First-principles data

When NiPd2 (I4/mmm) is calculated with r2SCAN+rVV10, the W_adh with MgO(001) (DFT, r²SCAN+rVV10) is 1.10 J m-2. We ran r2SCAN+rVV10 with HSE06 band edges on a cubic CdSe(110)/cubic Gd₂Sn₂O₇(110) junction (remark: 4f levels left out) and found that its valence band step from Gd₂Sn₂O₇ to CdSe is 1.34 eV and its conduction band step from Gd₂Sn₂O₇ to CdSe is -1.82 eV.